Computed values

alpha-quartz SiO2, complex formed by a Sn dopant on a Si site and a Ge dopant on a Si site, charge -1, spin 1/2, about C1 symmetry, nucleus: O with 1 Ge at 1.71 Å and 1 Sn at 2.08 Å, 2.08 Å from the atom with the most spin by PBEsol on HSE06 geometries (remark: a lower, rearranged state exists) => ¹⁷O A_iso -109 MHz, ¹⁷O dipolar hyperfine coupling T (A∥ = a_iso + 2T) -37.0 MHz, Voronoi spin population of the atom 0.232 electrons
cubic Sc2O3, diffusion of interstitial Ti, path: the lowest for long-range travel, charge +2 by r2SCAN (remark: a rival form or path lies close; the supercell may bias an open shell's anisotropy; not checked against measurements) => diffusion barrier at -1.5% volume change under isotropic (hydrostatic) strain 2.165 eV, diffusion barrier at +1.5% volume change under isotropic (hydrostatic) strain 2.084 eV, migration energy at -2% biaxial strain in the (001) plane for the most favorable orientation 1.884 eV, migration energy at +2% biaxial strain in the (001) plane for the most favorable orientation 1.599 eV, migration energy at -1% strain under uniaxial stress along [110], most favorable orientation 2.027 eV, migration energy at +1% strain under uniaxial stress along [110], most favorable orientation 1.937 eV